DFT results

compound	system	method	remark	result
transition state of the gas-phase oxidative addition Rh(acac) + H2S → RhH(acac)(SH)	triplet path; acac: acetylacetonate	ωB97X-D3(BJ)	-	r_S–H (breaking bond) 1.74 angstrom; bond order (Mayer) of the S–H bond undergoing cleavage 0.42; incipient Rh–S bond distance 2.23 angstrom; Rh–S Mayer bond order (forming bond) 0.97; incipient Rh–H bond distance 1.61 angstrom; Rh–H Mayer bond order (forming bond) 0.61
the transition state of the gas-phase oxidative addition Rh(EtCp) + H2S → RhH(EtCp)(SH)	triplet path, step 1 of 2	ωB97X-D3(BJ)	-	d(S–H) for the bond broken by the reaction 1.39 angstrom; S-H Mayer bond order (bond broken by the reaction) 0.83; r_Rh–S (bond formed during the reaction) 2.38 angstrom; Mayer bond order (MBO) of the Rh–S bond created during the reaction 0.57; r_Rh–H (bond formed during the reaction) 2.07 angstrom; Mayer bond order (MBO) of the Rh–H bond created during the reaction 0.14
gas-phase oxidative-addition pathway from RhCl(CO)2 + H2S to RhH(SH)Cl(CO)2	-	ωB97X-D3(BJ)	-	distance in the product between the formerly bonded S and H atoms 2.80 angstrom; Mayer's bond order for the ruptured sulfur-hydrogen bond in the reaction product 0.04; r_Rh–S (new bond, product geometry) 2.27 angstrom; Mayer bond order of the new Rh-S bond in the product 1.04; r_Rh–H (new bond, product geometry) 1.50 angstrom; Mayer bond order of the new Rh-H bond in the product 0.91
gas-phase oxidative addition Ru(tmm)(CO)2 + H2S → RuH(tmm)(SH)(CO)2	tmm: trimethylenemethane	ωB97X-D3(BJ)	a species has a lower, rearranged form; a species is a high-lying triplet, not what would really form	distance in the product between the formerly bonded S and H atoms 3.09 angstrom; Mayer's bond order for the ruptured sulfur-hydrogen bond in the reaction product 0.00; r_Ru–S (new bond, product geometry) 2.30 angstrom; Mayer bond order of the new Ru-S bond in the product 1.11; r_Ru–H (new bond, product geometry) 1.59 angstrom; Mayer bond order of the new Ru-H bond in the product 0.84